Calculated properties

Task: estimate the r2SCAN+rVV10 result for the reaction C5H13O2Si* + H2 → C5H14O2Si + H* at a full inhibitor layer of trimethoxy(propyl)silane (bound by Si(nPr)(OMe)3 → SiC5H13O2* + CH3O*; 1.3 per nm²) on bare C54-TiSi2(001) (1.57 nm² cell) (remark: this method missed its lab check on layers' densities and losses; the slab has a lower form).
Answer: reaction energy (from the separated reactants to the adsorbed products) 0.30 eV, reaction energy (from the separated reactants to the separated products) 1.92 eV and desorption energy of the gaseous product 1.62 eV